Simulation summary

| Compound | Case | Theory | Remark | Result |
|---|---|---|---|---|
| adsorbate-free Cu(111) surface | ordered monolayer of the carboxylic acid C13H23F3O2 (R-COOH → RCOO* + ½ H2, R = 12,12,12-trifluorododecyl), grafting density 3.64 molecules/nm², 1 per simulation cell | optB88-vdW on rev-vdW-DF2 geometries | not checked against measurements | grafting energy per molecule from the vapour onto the ungrafted surface (favourable when negative) -2.03 eV |
| clean (0001) facet of α-phase Al₂O₃ | ordered monolayer of the sulfonic acid C10H5F17O3S (R-SO3H → RSO3* + H*, R = 1H,1H,2H,2H-perfluorodecyl, H* on a surface anion), grafting density 2.56 molecules/nm², 1 per simulation cell | r²SCAN+rVV10 on rev-vdW-DF2 geometries | not checked against measurements | grafting energy per molecule from the vapour onto the ungrafted surface (favourable when negative) -3.75 eV |
| pristine (1̄11) facet of monoclinic-phase HfO₂ | ordered monolayer of the thiol C2H6S (R-SH → RS* + H*, R = ethyl, H* on a surface anion), grafting density 2.29 molecules/nm², 1 per simulation cell | rev-vdW-DF2 | not checked against measurements | grafting energy per molecule from the vapour onto the ungrafted surface (favourable when negative) -1.61 eV; monolayer formation energy per unit area from the uncoated surface and the gas (negative if favourable) -3.7 eV/nm² |
| pristine TiN(100) | ordered monolayer of the carboxylic acid C11H5F17O2 (R-COOH → RCOO* + ½ H2, R = 1H,1H,2H,2H-perfluorodecyl), grafting density 3.74 molecules/nm², 2 per simulation cell | optB88-vdW on rev-vdW-DF2 geometries | not checked against measurements | grafting energy per molecule from the vapour onto the ungrafted surface (favourable when negative) -3.50 eV |